HSE06//r²SCAN+rVV10 run on hydroxyl-covered MgO(111) with a starting bridging OH coverage of 13.1 nm⁻², after ligand exchange of 9.8 OH per nm² for F, reaction OH(surface) + HF(g) → F(surface) + H2O(g), simulation cell with a 0.92 nm² cross-section parallel to the surface (remark: not checked against measurements) finished: average ΔE of reaction over the coverage range from zero to the present coverage = -0.79 eV, interval-averaged reaction energy (coverage from 6.6/nm² to the current coverage) = -0.63 eV
LAK on r²SCAN geometries run on InAlP2 (P-4m2) with Ge on 6.25% of the In sites (6.8×10²⁰ cm⁻³), ordered alloy, periodic array of neutral dopants, at the undoped r2SCAN lattice, no spin-orbit coupling (remark: not checked against measurements) finished: computed majority-spin in-gap impurity band centroid above the valence band edge = 1.83 eV, computed lowest energy of the dopant-induced majority-spin band in the gap, referenced to the top of the valence band = 1.70 eV, computed in-gap impurity band (IB) upper edge for majority spin (VBM = 0) = 1.90 eV, occupancy of the majority-spin in-gap impurity band = 100 %, dopant (Ge) contribution to the spin-majority defect band in the gap = 28 %, contribution of the atoms neighboring Ge to the majority-spin in-gap impurity band = 44 %